Calculated properties

DFT-r2SCAN predicts that Co3PtN in P63/mmc has a magnetic moment of 0.00 Bohr magnetons per atom.